DFT results

ordered LaAs0.5Sb0.5 (11-20) surface (P63/mmc, No. 194), 8.8 Å film; hybrid DFT (HSE06); VBM depth below vacuum 3.6 eV
barium triselenide (001) surface (Cmcm, No. 63), 11.7 Å film; DFT (r2SCAN); VBM depth below vacuum 4.7 eV
ordered GaSe0.5S0.5, N_S in a sheet, 1 in 8; sX-LDA (remark: doubtful); VBM depth below vacuum 6.4 eV
Al2CuSe3I (010) surface (Cm, No. 8), 9.7 Å film; DFT (r2SCAN); VBM depth below vacuum 5.2 eV